crystal; method; remark; result
F diffusion along the Σ5 (001) twist GB in fcc Ir; PBEsol; the same calculation in r2SCAN missed its lab check; "activation enthalpy of diffusion in the [310] direction, including any defect formation enthalpy 2.31 eV; activation enthalpy of diffusion in the [-130] direction, including any defect formation enthalpy 2.32 eV; minimum activation energy over directions, referenced to bulk diffusion -0.96 eV; difference between grain-boundary and bulk activation energies plus segregation energy (lowest-barrier direction) -2.45 eV"
diffusion of indium in bulk rhodium; PBEsol; the same calculation in r2SCAN missed its lab check; overall diffusion activation energy (migration plus any defect formation) 3.76 eV